Computed values

HISS gives Co₂Pt₄Ni₃ (space group C2/m) a total magnetic moment per atom of 1.01 μ_B/atom. HSEsol gives an isolated sheet of GdSI (space group Pmmn) (1-layer slab) a total magnetic moment per atom of 2.33 μ_B/atom. GAM gives Ir₂Co₃ (space group I4/mmm) a total magnetic moment per atom of 1.15 μ_B/atom. DFT (PBEsol) predicts that Ti₈V₃CrIr₄ (space group Pm-3m) has a total magnetic moment per atom of 0.25 μ_B/atom. rVV10 predicts that an isolated sheet of RhMn₃Te₈ (space group R-3m) (1-layer slab) has a total magnetic moment per atom of 0.68 μ_B/atom. DFT (LDA) predicts that the (0001) surface of NpPd3 (space group P63/mmc) (21.3 Å film) has a total magnetic moment per atom of 0.84 μ_B/atom. DFT (LDA) predicts that a (0001) film of Ru2IrO6 (about 8 Å thick ({111} on the underlying cubic axes), with Se for the outermost O) has a total magnetic moment per atom of 0.33 μ_B/atom. DFT (PBEsol) gives the (10-11) face of PrAl₂Si₂ (space group P-3m1) (12.7 Å thick layer) a total magnetic moment per atom of 0.48 μ_B/atom.